Calculations on the gas-phase reaction Ta(OEt)5 + H2O → Ta(OH)(OEt)4 + EtOH with CCSD(T)//PBE0-D3(BJ) (remark: not checked against measurements) yield a reaction enthalpy at 298 K of 16.3 kJ/mol. Calculations on the gas-phase reaction Al(C2H5)2(MeCp) → Al(MeCp) + CH3CH2CH2CH3 with CCSD(T)//PBE0-D3(BJ) (remark: not checked against measurements) yield a reaction enthalpy at 298 K of 14.4 kJ/mol. With PBE0-D3(BJ)//ωB97X-D3(BJ), we obtain for the gas-phase protolysis Ir(acac)(cod) + HI → Ir(cod)I + Hacac (Hacac: acetylacetone (enol), acac: acetylacetonate, cod: 1,5-cyclooctadiene) (remark: the same calculation in ωB97M-V missed its lab check on transition metals' reaction enthalpies) a reaction enthalpy at 298 K of 28.5 kJ/mol. Calculations on the gas-phase reaction Lu(OtBu)3 → Lu(OH)(OtBu)2 + Me2C=CH2 with ωB97M-V//PBE0-D3(BJ) (remark: not checked against measurements) yield a reaction enthalpy at 298 K of 65.2 kJ/mol, a Gibbs energy of reaction at 298 K and 1 bar of 13 kJ/mol, a Gibbs energy of reaction at 500 K and 1 bar of -26 kJ/mol and a Gibbs energy of reaction at 700 K and 1 bar of -64 kJ/mol. Calculations on the gas-phase reaction MoF4 → MoF3 + F with r2SCAN+rVV10//PBE0-D3(BJ) yield a reaction enthalpy at 298 K of 460.0 kJ/mol. With rev-vdW-DF2//PBE0-D3(BJ), we obtain for the gas-phase reaction AlBrI2 → AlBrI + I (remark: not checked against measurements) a reaction enthalpy at 298 K of 302.5 kJ/mol. Calculations on the gas-phase reaction Ti(NEtMe)4 + H2 → TiH(NEtMe)3 + HNEtMe with r2SCAN-D4//PBE0-D3(BJ) (remark: not checked against measurements) yield a reaction enthalpy at 298 K of 92.5 kJ/mol. With ωB97M(2)//PBE0-D3(BJ), we obtain for the gas-phase reaction Al(OMe)3 + H2O → Al(OH)(OMe)2 + MeOH (remark: not checked against measurements) a reaction enthalpy at 298 K of -2.6 kJ/mol. Calculations on the gas-phase reaction SiCl(CH3)3 + SiH3OSiOSiH3 → Si(CH3)3(SiCl(OSiH3)2) (second reactant: a molecular model of a twofold Si, which is a silylene; surface modeled: silica) with PBE0-D3(BJ)//ωB97X-D3(BJ) (remark: not checked against measurements) yield a reaction enthalpy at 298 K of -147.3 kJ/mol. Calculations on the gas-phase reaction CH3CHCH2 → CH2CHCH2 + H with rev-vdW-DF2//PBE0-D3(BJ) yield a reaction enthalpy at 298 K of 357.1 kJ/mol. With PBE0-D3(BJ)//ωB97X-D3(BJ), we obtain for the gas-phase reaction MoCl5 + HOSiH2OSiH2OH → Mo(OSiH2OSiH2OH)Cl4 + HCl (second reactant: a molecular model of a pair of neighbouring silanols; surface modeled: silica) (remark: not checked against measurements; the new group bends back onto the metal, which a surface may not allow) a reaction enthalpy at 298 K of -59.3 kJ/mol. With rev-vdW-DF2//PBE0-D3(BJ), we obtain for the gas-phase reaction CH3CH(CH3)CH2CH(CH3)CH3 → CH3CH(CH3)CH2CHCH3 + CH3 (remark: not checked against measurements) a reaction enthalpy at 298 K of 353.8 kJ/mol.